Simulation summary

When Mg6O8Si [Fm-3m] is calculated with r2SCAN, the modulus of rigidity is 121 GPa and the Young modulus is 289 GPa.

We ran r2SCAN on the Er-Pt compound ErPt [Pnma] and found that its average volume per atom is 21.2 A^3/atom.

When the Fe-Pd compound FePd6 [C2/m] is calculated with r2SCAN, the site magnetic moment (max.) is 3.59 μB, the saturation magnetization is 0.62 T and the spin polarization ratio at the Fermi energy (absolute value) is 61 %.

When the (116) surface of Ba4Zn5As4O3 [I-4m2] is calculated with r2SCAN+rVV10, the γ_surf is 0.87 J/m^2.

We ran r2SCAN on P32PbSi8Sn7Zn16 [P-4] and found that its effective hole mass m_h* along the direction of largest mass is 0.45 mₑ, its energy separation to the next band at the valence band maximum is 0.00 eV, its minimum VB1–VB2 splitting over states near the VBM is 0.00 eV and its depth of the highest opposite-spin valence state below the valence band maximum is 0.00 eV.

When CdGePbS4 [I-4] is calculated with HSE06 with spin-orbit coupling, the calculated VBM–CBM gap is 1.72 eV.

When the (101) surface of Y-Co-Al compound YCoAl [Pnma] is calculated with RPBE (remark: on (101), next to Al, Co and Y), the RPBE dissociative adsorption energy of N2 (adjacent fragments) is -2.15 eV.

We ran r2SCAN on calcium hafnium oxide (CaHfO3) [R3c] and found that its crystal density is 6.81 g/cm³, its signed distance to the hull of all other phases (positive above) is 16 meV/atom and its crystal binding energy relative to isolated atoms is 7.03 eV per atom.